MgZnTeSe [R3m] was studied in r²SCAN+rVV10, where its E_f equals -0.97 eV atom⁻¹.
MgPd2Sn2 [Pmmn] was studied in DFT (r2SCAN), where its V/N equals 19.7 Å^3/atom.